Computed values

NaTlUBr6 (space group P-31c, No. 163) / r²SCAN+U / saturation magnetic polarisation Js 0.069 T
Ca2MnO3Cl (space group P4/nmm) / r²SCAN+U+rVV10 shifted to the HSE06 gap / n(0) 1.94 / high-frequency relative permittivity 3.76 / RI at 589 nm 1.98 / birefringence in the long-wavelength limit 0.084 / refractive-index anisotropy at 589 nm 0.101 / Abbe's number 29
ScRuGe (space group P-62m) / r2SCAN / ratio of absorption cross-section to particle volume for a small sphere suspended in water at wavelengths of 400 to 700 nm 11 μm²/μm³ / ratio of absorption cross-section to particle volume for a small sphere suspended in water at wavelengths of 700 to 1350 nm 3.2 μm²/μm³
CaRh4In (space group F-43m) / r2SCAN / minimum Rh–Rh interatomic distance 2.61 Å / NN Ca–Rh separation 3.07 Å / NN Rh–In separation 3.07 Å